Computed values

r2SCANh run on tetragonal BiOBr [P4/nmm] (remark: the highest of several in any direction) finished: νLO(Γ) = 536 cm^-1
r2SCAN+D3 run on orthorhombic K2SO4 (remark: the highest of several in any direction) finished: νLO(Γ) = 1194 cm^-1
r2SCAN+D3 run on ZnAl2O4 spinel [Fd-3m] (remark: the highest of several) finished: νLO(Γ) = 838 cm^-1
r2SCAN+D4 run on hexagonal BaFe12O19 [P6_3/mmc] (remark: the highest of several in any direction; with PBEsol+U's ε∞) finished: νLO(Γ) = 673 cm^-1
RPBE run on cubic CdO [Fm-3m] (remark: the same as its TO mode, since it is a metal in this method) finished: νLO(Γ) = 207 cm^-1 [experimental value: zone-centre LO phonon = 527 cm⁻¹ (cubic)]
GGA-PBEsol run on wulfenite (PbMoO4) [I41/a] (remark: the highest of several in any direction) finished: νLO(Γ) = 877 cm^-1
revPBE+D3 run on pyrochlore Nd2Zr2O7 (remark: the highest of several) finished: νLO(Γ) = 654 cm^-1
PBE+D3 run on brucite Mg(OH)2 [P-3m1] (remark: the highest of several in any direction) finished: νLO(Γ) = 3744 cm^-1
r2SCAN+D3 run on bismuthinite (Bi2S3) [Pnma] (remark: the highest of several in any direction) finished: νLO(Γ) = 306 cm^-1
HSE run on pyrochlore Y2Ti2O7 [Fd-3m] (remark: the highest of several) finished: νLO(Γ) = 748 cm^-1
r²SCAN run on spinel CdCr2O4 (remark: the highest of several; with HSE06's ε∞) finished: νLO(Γ) = 688 cm^-1
HSEsol run on palmierite-type Ba3V2O8 (remark: the highest of several in any direction) finished: νLO(Γ) = 974 cm^-1
r2SCAN+U run on cubic Co3O4 (remark: the highest of several; with HSE06's ε∞) finished: νLO(Γ) = 729 cm^-1
BLYP run on cubic Cs2NaFeCl6 (remark: the highest of several) finished: νLO(Γ) = 242 cm^-1
r2SCANh run on tetragonal CaWO4 [I4_1/a] (remark: the highest of several in any direction) finished: νLO(Γ) = 919 cm^-1
r2SCAN+rVV10 run on double perovskite Ba2MgWO6 (remark: the highest of several) finished: νLO(Γ) = 713 cm^-1
HSE06+D3 run on wolframite-type MgWO4 [P2/c] (remark: the highest of several in any direction) finished: νLO(Γ) = 959 cm^-1
revPBE run on anatase TiO2 [I41/amd] (remark: the highest of several in any direction) finished: νLO(Γ) = 798 cm^-1
r2SCAN0 run on KPb2Cl5 [P21/c] (remark: it relaxed far from the starting structure; the highest of several in any direction) finished: νLO(Γ) = 233 cm^-1
revPBE run on 3R-CuInO2 (remark: the highest of several in any direction) finished: νLO(Γ) = 646 cm^-1
revPBE run on Li2ZrF6 [P-31m] (remark: the highest of several in any direction) finished: νLO(Γ) = 580 cm^-1
revPBE+D3 run on monoclinic K3GdF6 [P2_1/c] (remark: the highest of several in any direction) finished: νLO(Γ) = 415 cm^-1
r²SCAN run on monoclinic Na2Ti3O7 [P2_1/m] (remark: the highest of several in any direction) finished: νLO(Γ) = 955 cm^-1
PBE0 run on 2H-SnS2 [P-3m1] (remark: the highest of several in any direction) finished: νLO(Γ) = 367 cm^-1